Computed values

* Ca2NiWO6 in P21/c, (10-1) surface, ending in O over O, from the bulk band edges: r2SCAN+U ionization potential 6.84 eV